With PBE0-D3(BJ)/SMD//B3LYP-D4, we obtain for the aqueous cleavage of the Si-Br bond of Si(SiH3)3-Br (a cluster model of silicon after a halogen's etch) by water (helped by NH4⁺) (3 added explicit waters, c(etchant) = 1 mol/L, along the associative path) (remark: this method missed its lab check) a relative Gibbs energy of the pre-reactive complex (25 °C, separated reactants as zero) of 33.5 kJ mol⁻¹, a Gibbs free energy of the first transition state (Si-O bond formation) relative to the separated reactants at 25 °C of 39.0 kJ mol⁻¹, a Gibbs energy of the addition intermediate at 25 °C measured from the isolated reactants of 25.7 kJ mol⁻¹, a Gibbs free energy of TS2 (Si–Br bond cleavage with H transfer) relative to the separated reactants at 25 °C of 25.3 kJ mol⁻¹ and a free energy of the product complex with respect to the isolated reactants at 25 °C of 5.5 kJ mol⁻¹. Calculations on the aqueous cleavage of the P-O bond of PO(OH)2-OPO(OH)2 (a cluster model of phosphosilicate glass) by HF2⁻ (3 further explicit waters, etchant at 1 mol/L, associative path) with ωB97M-V/C-PCM//B3LYP-D4 (remark: this method missed its lab check) yield a relative Gibbs energy of the pre-reactive complex (25 °C, separated reactants as zero) of -42.9 kJ mol⁻¹, a ΔG‡(TS1) vs. separated reactants (P–F formation + H transfer, 25 °C) of 37.4 kJ mol⁻¹, a Gibbs free energy of the first intermediate (adduct) relative to the separated reactants at 25 °C of 24.0 kJ mol⁻¹, a Gibbs energy ΔG of the 2nd intermediate (addition complex) relative to the infinitely separated reactants at 25 °C of -12.5 kJ mol⁻¹, a G_rel of TS3 (breaking P···O bond, 3 H transfers, zero at separated reactants, 25 °C) of 11.0 kJ mol⁻¹ and a free energy of the product complex with respect to the isolated reactants at 25 °C of -76.2 kJ mol⁻¹. Calculations on the silicon nitride wet-etch step in which aqueous H₃O⁺ breaks the Si-N bond of the model cluster Si(NH₂)₃-NHSi(NH₂)₃ by acid hydrolysis (3 added explicit waters, c(etchant) = 1 mol/L, along the associative path) with PBE0-D3(BJ)/SMD//B3LYP-D4 (remark: this method missed its lab check) yield a relative Gibbs energy of the pre-reactive complex (25 °C, separated reactants as zero) of -54.1 kJ mol⁻¹, a Gibbs free energy of the first transition state (Si-O bond formation) relative to the separated reactants at 25 °C of -16.3 kJ mol⁻¹, a Gibbs free energy of the first intermediate (adduct) relative to the separated reactants at 25 °C of -42.9 kJ mol⁻¹, a Gibbs energy ΔG of the 2nd intermediate (addition complex) relative to the infinitely separated reactants at 25 °C of -64.8 kJ mol⁻¹, a ΔG(TS3, H transfer) vs. separated reactants at 25 °C of -61.4 kJ mol⁻¹ and a relative free energy ΔG of the adduct INT3 at 25 °C with the separated reactants as reference of -96.9 kJ mol⁻¹. Calculations on the cleavage of the Si–O bond by aqueous OH⁻ in the Si(OSiH₃)₂(OH)-OSiH₃ cluster model of SiO₂ (3 added explicit waters, c(etchant) = 1 mol/L, along the associative path) with PBE0-D3(BJ)/SMD//B3LYP-D4 (remark: this method missed its lab check) yield a relative Gibbs energy of the pre-reactive complex (25 °C, separated reactants as zero) of -23.9 kJ mol⁻¹, a G_rel of the 1st TS (Si–O formation with 2-fold H transfer, 25 °C, separated reactants as reference) of 51.6 kJ mol⁻¹, a Gibbs energy of the addition intermediate at 25 °C measured from the isolated reactants of 5.5 kJ mol⁻¹, a free energy of the second transition state (Si–O bond breaking) relative to the isolated reactants at 25 °C of 33.3 kJ mol⁻¹ and a free energy of the product complex with respect to the isolated reactants at 25 °C of -17.1 kJ mol⁻¹. With LC-ωPBE-D3(BJ)/SMD//B3LYP-D4, we obtain for the aqueous cleavage of the Ge-H bond of Ge(GeH3)2(OH)-H (a cluster model of germanium) by OH⁻ (3 further explicit waters, etchant at 1 mol/L, associative path) (remark: this method missed its lab check) a relative Gibbs energy of the pre-reactive complex (25 °C, separated reactants as zero) of 16.4 kJ mol⁻¹, a ΔG‡(TS1) vs. separated reactants (Ge–O formation + H transfer, 25 °C) of 41.5 kJ mol⁻¹, a Gibbs free energy of the first intermediate (adduct) relative to the separated reactants at 25 °C of 33.0 kJ mol⁻¹, a free energy of intermediate 2, with the bond cleaved and a new group on the centre, relative to the isolated reactants at 25 °C of 97.4 kJ mol⁻¹, a ΔG(TS3, H transfer) vs. separated reactants at 25 °C of 98.2 kJ mol⁻¹ and a free energy of the product complex with respect to the isolated reactants at 25 °C of -5.3 kJ mol⁻¹. With ωB97M-V/C-PCM//B3LYP-D4, we obtain for the aqueous cleavage of the Si-Si bond of SiH-Si under the dimer of a nine-atom cage cut from Si(100) and capped with H (a cluster model of silicon) by HF (3 further explicit waters, etchant at 1 mol/L, direct path with no adduct) (remark: this method missed its lab check) a relative Gibbs energy of the pre-reactive complex (25 °C, separated reactants as zero) of 36.2 kJ mol⁻¹, a free energy at 25 °C of the bond-cleaved intermediate with a new group on the centre, relative to the isolated reactants of 115.8 kJ mol⁻¹, a free energy of the second transition state (2 hydrogen transfers) with respect to the isolated reactants at 25 °C of 121.9 kJ mol⁻¹ and a free energy of the product complex with respect to the isolated reactants at 25 °C of -37.0 kJ mol⁻¹. With ωB97M-V/C-PCM//B3LYP-D4, we obtain for the aqueous cleavage of the B-O bond of B(OH)2-OSi(OH)3 (a cluster model of borosilicate glass) by water (helped by F⁻) (3 added explicit waters, c(etchant) = 1 mol/L, along the associative path) (remark: this method missed its lab check) a relative Gibbs energy of the pre-reactive complex (25 °C, separated reactants as zero) of -3.9 kJ mol⁻¹, a Gibbs free energy of the first transition state (B-O bond formation) relative to the separated reactants at 25 °C of 23.1 kJ mol⁻¹, a Gibbs free energy of the first intermediate (adduct) relative to the separated reactants at 25 °C of 21.1 kJ mol⁻¹, a G(TS2) − G(separated reactants) for H transfer at 25 °C of 28.7 kJ mol⁻¹, a Gibbs energy ΔG of the 2nd intermediate (addition complex) relative to the infinitely separated reactants at 25 °C of 11.3 kJ mol⁻¹ and a Gibbs free energy change from the isolated reactants to the third transition state (coupled B-O cleavage and H transfer) at 25 °C of 39.1 kJ mol⁻¹. With r2SCAN-D4/SMD//B3LYP-D4, we obtain for the cleavage of the Si–C bond in Si(OH)₃-CH₂SiH₃ (model cluster for SiC or SiCO) by aqueous HF₂⁻ (2 added explicit waters, c(etchant) = 1 mol/L, along the associative path) (remark: this method missed its lab check) a relative Gibbs energy of the pre-reactive complex (25 °C, separated reactants as zero) of 0.6 kJ mol⁻¹, a Gibbs free energy of the first transition state (Si-F bond formation) relative to the separated reactants at 25 °C of 53.1 kJ mol⁻¹, a Gibbs energy of the addition intermediate at 25 °C measured from the isolated reactants of 30.5 kJ mol⁻¹, a ΔG(isolated reactants → transition state 2) for Si–C cleavage accompanied by H transfer at 25 °C of 139.4 kJ mol⁻¹ and a free energy of the product complex with respect to the isolated reactants at 25 °C of -91.0 kJ mol⁻¹. Calculations on the aqueous cleavage of the Si-C bond of Si(OH)3-CH=CH2 (a cluster model of a low-k film, as made or after a plasma) by F⁻ (3 further explicit waters, etchant at 1 mol/L, associative path) with DLPNO-CCSD(T)/CBS//B3LYP-D4 plus ωB97M-V/SMD solvation (remark: this method missed its lab check) yield a relative Gibbs energy of the pre-reactive complex (25 °C, separated reactants as zero) of 21.0 kJ mol⁻¹, a Gibbs free energy of the first transition state (Si-F bond formation) relative to the separated reactants at 25 °C of 57.4 kJ mol⁻¹, a Gibbs energy of the addition intermediate at 25 °C measured from the isolated reactants of 40.5 kJ mol⁻¹, a ΔG(TS2) vs. separated reactants (Si–C scission, 2 H transfers, 25 °C) of 145.4 kJ mol⁻¹ and a free energy of the product complex with respect to the isolated reactants at 25 °C of -66.1 kJ mol⁻¹. Calculations on the reaction of HF with the arsenic-doped oxide model cluster SiF₃-OAs(OH)₂ in water that breaks the Si–O bond (3 added explicit waters, c(etchant) = 1 mol/L, along the associative path) with PBE0-D3(BJ)/SMD//B3LYP-D4 (remark: this method missed its lab check) yield a relative Gibbs energy of the pre-reactive complex (25 °C, separated reactants as zero) of 17.8 kJ mol⁻¹, a ΔG‡(TS1) vs. separated reactants (Si–F formation + H transfer, 25 °C) of 42.0 kJ mol⁻¹, a Gibbs free energy of the first intermediate (adduct) relative to the separated reactants at 25 °C of -6.4 kJ mol⁻¹, a ΔG_TS2 relative to the free reactants (Si-O bond forming, T = 25 °C) of 28.8 kJ mol⁻¹, a Gibbs energy ΔG of the 2nd intermediate (addition complex) relative to the infinitely separated reactants at 25 °C of 16.6 kJ mol⁻¹ and a relative free energy ΔG of the adduct INT3 at 25 °C with the separated reactants as reference of 2.0 kJ mol⁻¹. Calculations on the breaking of the W-O bond in a cluster model of WO₃, WO₂(OH)-OWO₂OH, on reaction with HCl in the aqueous phase (extra explicit H2O: 3, etchant: 1 mol/L, preassociated, pathway: metal binds incoming ligand first) with LC-ωPBE-D3(BJ)/SMD//B3LYP-D4 (remark: this method missed its lab check; includes the metal's uptake of water; the metal may hold too few waters; forms with a further bridge, which can be much lower, were left out) yield a relative Gibbs energy of the pre-reactive complex (25 °C, separated reactants as zero) of -23.7 kJ mol⁻¹, a Gibbs free energy of the first transition state (W-Cl bond formation) relative to the separated reactants at 25 °C of -19.0 kJ mol⁻¹, a ΔG(INT1) at 25 °C relative to separated reactants (scissile bond intact, incoming non-water ligand coordinated to the metal) of -37.2 kJ mol⁻¹, a G(TS2) − G(separated reactants) for H transfer at 25 °C of 1.1 kJ mol⁻¹, a ΔG(IM2) relative to isolated reactants (bond unbroken, new metal-bound group other than H₂O, T = 25 °C) of -13.7 kJ mol⁻¹ and a free energy of the product complex with respect to the isolated reactants at 25 °C of 16.8 kJ mol⁻¹. With r2SCAN-D4/SMD//B3LYP-D4, we obtain for the aqueous cleavage of the Si-Ge bond of SiF3-GeH3 (a cluster model of SiGe) by HF2⁻ (3 further explicit waters, etchant at 1 mol/L, associative path) (remark: this method missed its lab check) a relative Gibbs energy of the pre-reactive complex (25 °C, separated reactants as zero) of 19.2 kJ mol⁻¹, a Gibbs free energy of the first transition state (Si-F bond formation) relative to the separated reactants at 25 °C of 21.7 kJ mol⁻¹, a Gibbs free energy of the first intermediate (adduct) relative to the separated reactants at 25 °C of -17.4 kJ mol⁻¹, a Gibbs free energy ΔG at 25 °C of the second transition state, in which the Si–F bond forms and hydrogen is transferred, referenced to infinitely separated reactants of -3.5 kJ mol⁻¹, a Gibbs energy ΔG of the 2nd intermediate (addition complex) relative to the infinitely separated reactants at 25 °C of -20.8 kJ mol⁻¹ and a ΔG(separated reactants → Si-Ge cleavage TS3) at 25 °C of 15.0 kJ mol⁻¹. With r2SCAN-D4/SMD//B3LYP-D4, we obtain for Si–O bond scission in Si(CH₃)(OH)₂-OSiH₃, a molecular model of low-k organosilicate glass, via acidic hydrolysis with H₃O⁺ in water (3 added explicit waters, c(etchant) = 1 mol/L, along the associative path) (remark: this method missed its lab check; probably too high, as the hydronium must stay beside the bond) a relative Gibbs energy of the pre-reactive complex (25 °C, separated reactants as zero) of 24.7 kJ mol⁻¹, a G_rel of the 1st TS (Si–O formation with 2-fold H transfer, 25 °C, separated reactants as reference) of 83.9 kJ mol⁻¹, a Gibbs energy of the addition intermediate at 25 °C measured from the isolated reactants of 85.2 kJ mol⁻¹, a Gibbs free energy of TS2 (Si–O bond cleavage with H transfer) relative to the separated reactants at 25 °C of 82.8 kJ mol⁻¹ and a free energy of the product complex with respect to the isolated reactants at 25 °C of 36.6 kJ mol⁻¹. Calculations on the aqueous cleavage of the Si-O bond of Si(OH)2-O in the ring Si(OH)2O(Si(OH)2O) (a cluster model of strained SiO2) by H3PO4 (3 added explicit waters, c(etchant) = 1 mol/L, along the associative path) with ωB97M-V/C-PCM//B3LYP-D4 (remark: this method missed its lab check) yield a relative Gibbs energy of the pre-reactive complex (25 °C, separated reactants as zero) of 16.1 kJ mol⁻¹, a Gibbs free energy of the first intermediate (adduct) relative to the separated reactants at 25 °C of 1.4 kJ mol⁻¹, a G(TS2) − G(separated reactants) for H transfer at 25 °C of 6.5 kJ mol⁻¹, a Gibbs energy ΔG of the 2nd intermediate (addition complex) relative to the infinitely separated reactants at 25 °C of 6.9 kJ mol⁻¹, a G_rel of TS3 (breaking Si···O bond, 3 H transfers, zero at separated reactants, 25 °C) of 18.4 kJ mol⁻¹ and a free energy of the product complex with respect to the isolated reactants at 25 °C of -66.4 kJ mol⁻¹. With LC-ωPBE-D3(BJ)/SMD//B3LYP-D4, we obtain for the wet chemical oxidation of the Ge-Si bond in SiGe (cluster model Ge(SiH₃)(OH)₂-SiH₃) by HO₂⁻ in water (without extra explicit H₂O, c(etchant) = 1 mol/L, stepwise oxidation route) (remark: this method missed its lab check; with so few waters the separated reactants lie too high, so the etchant seems too reactive) a relative Gibbs energy of the pre-reactive complex (25 °C, separated reactants as zero) of 0.3 kJ mol⁻¹, a Gibbs free energy of the first transition state (Si-O bond formation) relative to the separated reactants at 25 °C of 7.3 kJ mol⁻¹, a ΔG(IM1) vs. separated reactants (bond intact, 25 °C) of -23.3 kJ mol⁻¹, a G(INT2) − G(separated reactants) at 25 °C (bond cleaved, no new bond in its place) of -14.2 kJ mol⁻¹, a Gibbs energy of the third transition state relative to the separated reactants (Ge-O forms and O-O breaks, 25 °C) of 29.5 kJ/mol and a free energy of the product complex with respect to the isolated reactants at 25 °C of -471.9 kJ mol⁻¹. With PBE0-D3(BJ)/SMD//B3LYP-D4, we obtain for the aqueous cleavage of the Si-F bond of Si(SiH3)3-F (a cluster model of silicon after a halogen's etch) by water (helped by NH3) (3 further explicit waters, etchant at 1 mol/L, associative path) (remark: this method missed its lab check) a relative Gibbs energy of the pre-reactive complex (25 °C, separated reactants as zero) of 22.1 kJ mol⁻¹, a ΔG‡(TS1) vs. separated reactants (Si–O formation + H transfer, 25 °C) of 24.8 kJ mol⁻¹, a Gibbs energy of the addition intermediate at 25 °C measured from the isolated reactants of 24.3 kJ mol⁻¹, a free energy of the second transition state (Si–F bond breaking) relative to the isolated reactants at 25 °C of 35.3 kJ mol⁻¹ and a free energy of the product complex with respect to the isolated reactants at 25 °C of -7.4 kJ mol⁻¹. With LC-ωPBE-D3(BJ)/SMD//B3LYP-D4, we obtain for the aqueous cleavage of the Si-O bond of Si(CH2NH2)(OH)2-OSiH3 (a cluster model of a low-k film or a silane's monolayer) by HF2⁻ (3 added explicit waters, c(etchant) = 1 mol/L, along the associative path) (remark: this method missed its lab check) a relative Gibbs energy of the pre-reactive complex (25 °C, separated reactants as zero) of -33.8 kJ mol⁻¹, a Gibbs free energy of the first transition state (Si-F bond formation) relative to the separated reactants at 25 °C of -15.6 kJ mol⁻¹, a Gibbs energy of the addition intermediate at 25 °C measured from the isolated reactants of -37.8 kJ mol⁻¹, a free energy of the second transition state (Si–O bond breaking) relative to the isolated reactants at 25 °C of 12.2 kJ mol⁻¹ and a free energy of the product complex with respect to the isolated reactants at 25 °C of -14.1 kJ mol⁻¹. Calculations on the cleavage of the Si–N bond by aqueous OH⁻ in the Si(CH₃)₂(NH₂)-NHSiH₃ cluster model of SiCN (3 added explicit waters, c(etchant) = 1 mol/L, along the associative path) with PBE0-D3(BJ)/SMD//B3LYP-D4 (remark: this method missed its lab check) yield a relative Gibbs energy of the pre-reactive complex (25 °C, separated reactants as zero) of 29.5 kJ mol⁻¹, a Gibbs free energy of the first transition state (Si-O bond formation) relative to the separated reactants at 25 °C of 75.9 kJ mol⁻¹, a Gibbs energy of the addition intermediate at 25 °C measured from the isolated reactants of 71.1 kJ mol⁻¹, a Gibbs free energy of TS2 (Si–N bond cleavage with H transfer) relative to the separated reactants at 25 °C of 84.2 kJ mol⁻¹ and a free energy of the product complex with respect to the isolated reactants at 25 °C of -12.8 kJ mol⁻¹. Calculations on the aqueous cleavage of the Si-O bond of Si(OH)F2-OSi(OH)3 (a cluster model of SiO2) by HF2⁻ with NH4⁺ (3 further explicit waters, etchant at 1 mol/L, its parts already together, associative path) with ωB97M-V/SMD//B3LYP-D4 (remark: this method missed its lab check) yield a relative Gibbs energy of the pre-reactive complex (25 °C, separated reactants as zero) of 5.0 kJ mol⁻¹, a Gibbs free energy of the first transition state (Si-F bond formation) relative to the separated reactants at 25 °C of 14.4 kJ mol⁻¹, a Gibbs free energy of the first intermediate (adduct) relative to the separated reactants at 25 °C of -10.7 kJ mol⁻¹, a Gibbs free energy ΔG at 25 °C of the second transition state, in which the Si–F bond forms and hydrogen is transferred, referenced to infinitely separated reactants of 25.4 kJ mol⁻¹, a Gibbs energy ΔG of the 2nd intermediate (addition complex) relative to the infinitely separated reactants at 25 °C of 13.2 kJ mol⁻¹ and a relative free energy ΔG of the adduct INT3 at 25 °C with the separated reactants as reference of -4.0 kJ mol⁻¹. With r2SCAN-D4/SMD//B3LYP-D4, we obtain for the aqueous cleavage of the Si-F bond of Si(SiH3)3-F (a cluster model of silicon after a halogen's etch) by acid hydrolysis with H3O⁺ (1 further explicit water, etchant at 1 mol/L, direct path with no adduct) (remark: this method missed its lab check; with so few waters the separated reactants lie too high, so the etchant seems too reactive) a relative Gibbs energy of the pre-reactive complex (25 °C, separated reactants as zero) of 35.3 kJ mol⁻¹ and a free energy of the product complex with respect to the isolated reactants at 25 °C of 78.7 kJ mol⁻¹. Calculations on the attack of aqueous OH⁻, accompanied by N(CH₃)₄⁺, that breaks the Ge–Ge bond of the Ge cluster model Ge(GeH₃)(OH)₂-GeH₃ (associative mechanism, 3 additional explicit waters, preformed etchant complex at 1 mol/L) with r2SCAN-D4/SMD//B3LYP-D4 (remark: this method missed its lab check) yield a relative Gibbs energy of the pre-reactive complex (25 °C, separated reactants as zero) of -4.6 kJ mol⁻¹, a Gibbs free energy of the first transition state (Ge-O bond formation) relative to the separated reactants at 25 °C of 31.1 kJ mol⁻¹, a Gibbs free energy of the first intermediate (adduct) relative to the separated reactants at 25 °C of 17.2 kJ mol⁻¹, a G_rel of the second TS (Ge–Ge bond rupture, 25 °C, zero at the isolated reactants) of 51.6 kJ mol⁻¹, a free energy of intermediate 2, with the bond cleaved and a new group on the centre, relative to the isolated reactants at 25 °C of 35.8 kJ mol⁻¹ and a ΔG(TS3, H transfer) vs. separated reactants at 25 °C of 49.4 kJ mol⁻¹. Calculations on the aqueous cleavage of the Si-N bond of Si(SiH3)(NH2)2-NHSiH3 (a cluster model of silicon-rich nitride) by HF2⁻ (3 added explicit waters, c(etchant) = 1 mol/L, along the associative path) with PBE0-D3(BJ)/SMD//B3LYP-D4 (remark: this method missed its lab check) yield a relative Gibbs energy of the pre-reactive complex (25 °C, separated reactants as zero) of 23.9 kJ mol⁻¹, a Gibbs free energy of the first transition state (Si-F bond formation) relative to the separated reactants at 25 °C of 35.5 kJ mol⁻¹, a Gibbs free energy of the first intermediate (adduct) relative to the separated reactants at 25 °C of -27.2 kJ mol⁻¹, a ΔG_TS2 relative to the free reactants (Si-F bond forming, T = 25 °C) of 38.5 kJ mol⁻¹, a Gibbs energy ΔG of the 2nd intermediate (addition complex) relative to the infinitely separated reactants at 25 °C of 10.2 kJ mol⁻¹ and a ΔG(TS3, H transfer) vs. separated reactants at 25 °C of 27.3 kJ mol⁻¹. With r2SCAN-D4/SMD//B3LYP-D4, we obtain for the wet chemical oxidation of the Si-Ge bond in SiGe (cluster model SiH(GeH₃)(OH)-GeH₃) by HO₂⁻ in water (stepwise oxidative pathway, 1 M etchant, 3 added explicit waters) (remark: this method missed its lab check) a relative Gibbs energy of the pre-reactive complex (25 °C, separated reactants as zero) of -18.9 kJ mol⁻¹, a Gibbs free energy of the first transition state (Si-O bond formation) relative to the separated reactants at 25 °C of 18.7 kJ mol⁻¹, a Gibbs energy of the addition intermediate at 25 °C measured from the isolated reactants of -8.8 kJ mol⁻¹, a Gibbs energy at 25 °C of the 2nd TS (forming bond Ge–O, breaking bonds Si–Ge and O–O, one hydrogen transfer) minus that of the separated reactants of -19.1 kJ mol⁻¹ and a free energy of the product complex with respect to the isolated reactants at 25 °C of -454.1 kJ mol⁻¹. With ωB97M-V/C-PCM//B3LYP-D4, we obtain for the GeH₃-H + CH3CO3H reaction (Ge–H oxidation, aqueous) (one-step oxidation, [etchant] = 1 M, 3 extra explicit H2O) (remark: this method missed its lab check) a relative Gibbs energy of the pre-reactive complex (25 °C, separated reactants as zero) of 32.2 kJ mol⁻¹ and a free energy of the product complex with respect to the isolated reactants at 25 °C of -332.3 kJ mol⁻¹.